Computed values

compound  symmetry  method  non-SOC r2SCAN band gap [eV]
NaInTe  Cmcm  r²SCAN  0.14
YPS4  P21/c  r²SCAN  2.48
FrCuZrS3  Cmcm  r²SCAN  0.87
Sc<sub>2</sub>Si<sub>9</sub>B<sub>36</sub>C  Cm  r²SCAN  0.82